Calculated properties

r²SCAN run on HfSiO₄ in F4̄3m, neutral oxygen monovacancy, supercell size: 24 atoms, reference: pure elements (remark: doubtful: it includes the strain energy of another functional's geometry) finished: formation energy = 6.45 eV